{"compound": "Na2HfO3", "space_group": "C2/c", "method": "r2SCAN", "net spin moment [μ_B/atom]": 0.0}
{"compound": "Pb6BeI14", "space_group": "R3", "system": "spin polarization neglected", "method": "rev-vdW-DF2", "E_form [eV/atom]": -0.6}